DFT results

formula, space group, method, ratio of absorption cross-section to particle volume for a small sphere suspended in water at wavelengths of 400 to 700 nm [μm²/μm³], ratio of absorption cross-section to particle volume for a small sphere suspended in water at wavelengths of 700 to 1350 nm [μm²/μm³]
Ba2PdBi5, I4mm, r²SCAN+rVV10, 22, 5.3
Al2 Nb1 Ti3, #164, r2SCAN, 12, 4.6
Al12 Ca1 Pd6, #166, r2SCAN, 11, 3.7
Co1 Nb1 Pt1 V1, #47, r2SCAN, 10, 3.5